Computed values

PET-OMat-S (machine-learned potential) predicts that Au2 Ga1 Y3 in P4/mmm, #123 has a formation energy from the elements of -0.8 eV per atom.
rev-vdW-DF2 gives Hf2 Se3 Te3 in Pm, #6 a ΔE$_{mix}$ vs. P$\bar{1}$ HfTe$_3$ and P$\bar{1}$ HfSe$_3$ of -7.076 meV atom⁻¹.
HSE06 hybrid DFT gives the (100) surface plane of Al1 As1 Ga1 Sb1 in Pmm2, #25 (14.6 Å slab) a calculated energy gap of 1.0 eV.
HISS predicts that the (110) surface plane of laurionite-type SrHOI (9.2 Å slab) has an ionization potential (IP) of 6.8 eV.
DFT (PBEsol) predicts that the (101) surface plane of La4 Sn3 Y1 in I4/mcm, #140 (11.1 Å slab) has a DOS near E$_F$ (about ±0.2 eV) of 1.141 states/eV per atom.
r2SCAN meta-GGA gives a Si$_{Ga}$ (q = 0) center in Ga1 Si2 Y2 in P4/mbm, #127 (cell size N$_{atoms}$ = 30) a mean outward NN displacement Δr around the defect of -0.021 Å and a maximum change in position of a host atom of 0.021 Å.
DFT (PBEsol) gives a Sn$_{Ga}$ center in a sheet of F1 Ga1 S1 (sublattice concentration 1/12) a net magnetic moment of the simulation cell (spin only) of 1 μB and a highest spin moment of any atom of 0.161 μB.
AM05 gives the (11$\bar{2}$0) surface plane of Hg1 Se2 Te3 Zn4 in R3m, #160 (4.2 Å slab) an ionization potential (IP) of 5.4 eV.
PET-MAD-S 1.6 (machine-learned potential) gives Mo3 Nb2 Ti1 in Cmm2, #35 a formation energy from the elements of 0.0 eV per atom.
DFT (PBEsol) gives the (100) surface of PuAl4 in Imma (6.6 Å film) (remark: not the ground state) an E$_{surf}$ of 1.3 J m-2.
HSE06+D3 predicts that Hf2 S4 Se2 Zr1 in C2, #5 has a calculated energy gap of 1.6 eV.
r2SCAN meta-GGA gives an Au$_{Pd}$ center (next to 4 Hf and 8 Pd) in Hf1 Pd6 Sc1 in P4/mmm, #123 (sublattice concentration 1/24) (remark: doubtful) a ΔE$_{sub}$ of 0.2 eV.
r2SCAN meta-GGA predicts that a (001) slab of As1 Rh1 Te1 (approx. thickness 12 Å, Bi instead of the outermost As) has an EA of 4.4 eV.
r2SCAN meta-GGA predicts that S3 Zr2 in R$\bar{3}$, #148 has a DOS near E$_F$ (about ±0.4 eV) of 0.418 states/eV per atom.
HISS gives the (11$\bar{2}$0) surface plane of As2 Mg2 Sr1 in P$\bar{3}$m1, #164 (8.8 Å slab) a calculated energy gap of 2.2 eV.
DFT (PBEsol) predicts that a P$_{S}$ center (next to 2 Mo and 1 Ta) in a sheet of Mo1 S2 Se2 Ta1 (sublattice concentration 1/12) (remark: doubtful) has an E$_{vac}$ − E$_F$ of 5.6 eV.
DFT (PBEsol) predicts that a Fe$_{Ti}$ center in ilmenite NiTiO$_3$ (sublattice concentration 1/8) (remark: not the ground state) has a net magnetic moment of the simulation cell (spin only) of 18 μB and a highest spin moment of any atom of 1.800 μB.
r2SCAN meta-GGA gives a V$_{Pt}$ (q = 0) center (site 5 of 5) in Ag1 Al7 Pt5 Ru2 in Cm, #8 (cell size N$_{atoms}$ = 45) a mean outward NN displacement Δr around the defect of 0.038 Å and a maximum change in position of a host atom of 1.709 Å.
r2SCAN meta-GGA predicts that an Au$_{Ag}$ center (site 3 of 4) in Ag4 Cu5 in P3m1, #156 (x_Au = 3.57%) has a DOS near E$_F$ (about ±0.4 eV) of 0.280 states/eV per atom.
DD-RSH-CAM gives a Sr$_{Tl}$ (q = 0) center (site 2 of 2) in Cl6 Sn1 Sr1 Tl2 in R3, #146 (cell size N$_{atoms}$ = 30) (remark: doubtful) a calculated maximum bandgap in the neighbourhood of the Fermi energy of 2.760 eV.
HSE06 hybrid DFT gives an As$_{Se}$ center in Ag2 Hg1 S2 Se2 Si1 in C2, #5 (sublattice concentration 1/8) a calculated maximum bandgap in the neighbourhood of the Fermi energy of 0.712 eV and a calculated HOMO-LUMO energy gap ΔE$_{HL}$ of 0.000 eV.
r²SCAN-L gives a Cu$_{Ni}$ center in Ir1 Nb1 Ni1 Zn1 in I$\bar{4}$m2, #119 (sublattice concentration 1/8) (remark: doubtful: it includes the strain energy of another functional's geometry) a ΔE$_{sub}$ of 0.7 eV.
DFT (PBEsol) gives C1 Mo2 in I4/mcm, #140 a volume per atom of 12 Å³/atom.
r2SCAN meta-GGA predicts that an Ag$_{Pd}$ center in Cu3Au-type Pd$_3$Sn (sublattice concentration 1/24) has an a-axis lattice constant of 4.008 Å, a ⟨d⟩ from the doped site to its 12 NNs of 2.852 Å and a volume change per atom of 0.424 %.